| Compound | Space group | Case | Functional | Result |
|---|---|---|---|---|
| MgSeO$_4$ | #63 | - | HSE | calculated smallest direct gap 5.315 eV |
| Zn$_4$BeSeTe$_4$ | #160 | - | OFR2 | calculated smallest direct gap 1.073 eV |
| SnGe$_3$S$_2$Se$_2$ | #160 | - | HSE | calculated smallest direct gap 0.649 eV |
| LiCNS | #160 | - | HSE | calculated smallest direct gap 5.969 eV |
| In2Al3As5 | I-4m2 | at 4 GPa | rMS-RPBEl | calculated smallest direct gap 1.412 eV |
| PbBaSe$_2$ | #194 | - | HSE12+SOC | calculated smallest direct gap 1.807 eV; hole effective mass (harmonic mean over directions) 0.497 m0; Voigt–Reuss–Hill shear modulus 23.08 GPa; VRH Young's modulus 58.88 GPa; elastic stiffness constant C$_{11}$ 65.86 GPa; elastic stiffness constant C$_{12}$ 29.48 GPa |
| Al2PAs | P3m1 | -1.2% biaxial strain in the (0001) plane | r²SCANh | calculated smallest direct gap 3.178 eV; energy relative to the unstrained structure 3.723 meV per atom; mean in-plane normal stress in the tension-positive convention -2.423 GPa |
| ZnHg$_3$MgTe$_5$ | #160 | - | HISS | calculated smallest direct gap 0.912 eV; hole effective mass (harmonic mean over directions) 0.169 m0 |
| Hg2AgInSe4 | I-42m | - | M06-SX | calculated smallest direct gap 0.488 eV |
| Mg4ZnS2Se3 | Imm2 | - | GGA-PBEsol | calculated smallest direct gap 2.434 eV |
| AgBiF4 | I41/amd | - | CAM-B3LYP | calculated smallest direct gap 8.110 eV; Voigt–Reuss–Hill shear modulus 23.32 GPa; VRH Young's modulus 63.68 GPa; elastic stiffness constant C$_{11}$ 108.3 GPa; elastic stiffness constant C$_{12}$ 60.01 GPa; elastic stiffness constant C$_{13}$ 59.48 GPa |
| Ba2LaNbO6 | I4/m | - | vdW-DF | calculated smallest direct gap 3.331 eV |
| Cs2Au6Se3S | Cm | - | HSE | calculated smallest direct gap 2.412 eV |
| NO2 | Im-3 | at 2 GPa | HSE06+D3 | calculated smallest direct gap 4.514 eV |
| TiAg$_4$Te$_4$ | #121 | - | GGA-PBEsol | calculated smallest direct gap 1.168 eV |
| CsBaAs | P4/nmm | - | HSE | calculated smallest direct gap 1.383 eV |